Simulation summary

compound  space group  functional  result
Fe2RaF7  P-1  r2SCAN+U  electron mass (at 4° from a) 47 m_e
spinel CrLiGeO4  Imma  r2SCAN+U  electron mass (along a) 0.52 m_e; electron mass (along c) 0.63 m_e; electron mass (along b) 0.70 m_e
Sc2O2Se  P6_3/mmc  r2SCAN  electron mass (in the ab plane) 0.70 m_e; electron mass (along c) 1.1 m_e
AgOF2  C2  r2SCAN+rVV10  electron mass (at 8° from c) 7.8 m_e; electron mass (along b) 14 m_e